Calculated properties

r²SCAN gives a Ga atom (neighbours O at 1.77, 1.82, 1.85 and 1.88 Å; nearest metal In at 3.03 Å) in a-InGaZnO4 (low density, 4.75 g/cc) (quenched, defect-free, sample ID 7) (remark: not checked against measurements; a learned potential made the glass) an initial-state Ga 1s core-level binding energy shift relative to the Ga average in the defect-free film of -0.70 eV. ωB97M-V//r²SCAN+rVV10 gives HfCl4 adsorbed on a full inhibitor layer of 2,2,6,6-tetramethyl-3,5-heptanedione (enol) (bound by Hthd + OH* → C11H19O2* + H2O; 1.4 per nm²), less one molecule per cell, on amorphous SiO2 with 4.1 OH/nm² (simulation cell cross-section 1.45 nm²) (remark: not checked against measurements; one patch of a glass that a learned potential made; the slab has a lower form) a molecular adsorption energy, E(surface + molecule) − E(surface) − E(molecule) of -1.57 eV.